Calculated properties

PBEsol run on delafossite silver aluminium oxide [R-3m, #166], point defect Cr_Ag, x_Cr = 25% finished: net spin moment of the cell = 4.99 μB, largest spin moment on one atom = 3.343 μB
PET-OMAD-S (machine-learned potential) run on Ti-Nb-Mn compound Ti3NbMn4 [Pmmm, #47], vanadium replacing Ti (14-fold site), on 1 of 12 sublattice sites finished: substitution energy = -0.11 eV
HSE06 run on RuCoNi [C2/m], (100) surface, 20.9 Å film finished: magnetic moment = 1.54 μB/atom
HSE06 run on GaAl4P4As [Cm], (010) surface, 3.9 Å film finished: computed band gap = 2.88 eV
GFN1-xTB (tight binding) run on TaMo3Se8 [Imm2] (remark: doubtful: it relaxed to a cell whose proportions differ from the given one's by over 8%) finished: density of states within about 0.4 eV of the Fermi level = 0.400 states/eV per atom
r2SCAN+D3(BJ) run on ordered NbS0.5Se0.5Te [P3m1, #156], point defect Se_Te^{0} (site 1 of 2), 24 atoms/cell finished: mean outward shift of the defect site's first shell of neighbours = -0.126 Å, largest shift of a host atom = 0.129 Å
r2SCAN-L run on Ti-Ni-Au compound TiNi4Au [F-43m, #216], point defect V_Au^{0}, 24 atoms/cell finished: density of states within about 0.4 eV of the Fermi level = 0.852 states/eV per atom
r2SCAN+SOC run on rhodium tin antimonide (Rh4Sn3Sb) [Pm, #6], point defect Sn_i^{0}, 32 atoms/cell (remark: doubtful: a label or description may not fit the structure that was computed) finished: density of states within about 0.4 eV of the Fermi level = 0.392 states/eV per atom
PBEsol+DMFT run on vanadium platinum sulfide (VPtS4) [C2/m, #12] finished: largest lasting moment of a d shell in the paramagnet = 0.708 μB, largest instantaneous moment of a d shell = 1.899 μB
LC-ωPBE run on tantalum niobium sulfide (TaNbS5) [C2, #5] (remark: doubtful: it includes the strain energy of another functional's geometry) finished: energy of mixing from Ta2S5 and Nb2S5 in the C2/c structure = 1.595 meV/atom
PBEsol run on Mn-Fe-Ga compound Mn2Fe3Ga3 [Pmmm, #47], point defect V_Fe^{0} (site 2 of 3), 32 atoms/cell finished: density of states within about 0.4 eV of the Fermi level = 0.734 states/eV per atom, spin polarisation near the Fermi level = -30.44 %, largest spin moment on one atom = 2.542 μB
r2SCAN run on VFePtPd [I-4m2], (100) surface, 3.8 Å film finished: magnetic moment = 1.49 μB/atom